According to PBE, chalcopyrite BeSiN2 in I-42d has a density of 3.190 g cm⁻³, a mean nearest-neighbour distance of 1.760 Å, a lattice parameter along the a axis of 4.074 Å, a c-axis lattice parameter of 8.167 Å and a shortest distance between beryllium and a neighbouring atom of 1.776 Å. In experiments on BeSiN2 (wurtzite, P63mc), the density is 3.24 g/cm³ (X-ray density).